Simulation summary

Mo₂CuAl₉ in P312, trigonal, neutral Mo vacancy (V_Mo) (next to 12 Al), 36-site supercell
functional: r2SCAN meta-GGA
mean outward relaxation of the nearest neighbours around the defect: 0.021 angstrom
largest host-atom relaxation distance: 0.087 angstrom

full-Heusler TiMn₂Ge in Fm3̄m, cubic, (110)-oriented surface, 8.2 Å thick film
functional: BEEF-vdW
remark: doubtful
WF: 4.6 eV

BiInSe₃ in Pnma, orthorhombic
functional: DFT (PBEsol)
bulk modulus B0: 35 GPa

SrPd₄Bi₂, (001) thin film, ~11 Å thick, indexed on the ordered crystal's axes, outermost Bi replaced by Sn
functional: r2SCAN meta-GGA
WF: 4.0 eV